Simulation summary

formula & symmetry & case & theory & computed E$_{gap}$ [eV] \\
\hline
SnS$_{2}$ & - & atomically thin sheet, 2L, θ = 180°, S atop S & LDA & 1.3 \\
FeTeS & No. 31 & - & GGA-PBEsol & 0.3 \\
SnSSe & - & atomically thin sheet, bilayer, parallel stacking, S over S & GGA-PBE & 0.8 \\
cubic SrF$_{2}$ & No. 225 & - & GGA-PBE & 6.8 \\
FePt$_{2}$Ni & No. 47 & - & AM05 & 0.0 \\
LaPd$_{2}$Ga$_{2}$ & No. 129 & - & rVV10 & 0.0 \\
SnSb2Te4 & - & sheet & rev-vdW-DF2 & 0.7 \\
MoSeTe & - & atomically thin sheet, bilayer, one layer rotated by 180°, Te directly above Se & HSE & 1.2 \\